First-principles data

| formula | space group | case | functional | E_ads(O) from RPBE [eV] |
|---|---|---|---|---|
| cubic intermetallic LaMg3 | Fm-3m | (110) surface | RPBE | -2.26 |